DFT results

r²SCAN predicts that orthorhombic Ba4Ti2IrO10 [Cmce] has a net moment of 0.00 μB per atom.
r2SCAN+U predicts that trirutile Fe2TeO6 has a net moment of 0.00 μB per atom.
r²SCAN predicts that orthorhombic V2Pd5Pt [Pbam] has a net moment of 0.00 μB per atom.
r²SCAN gives TaFeCoGa [F-43m] a net moment of 0.00 μB per atom.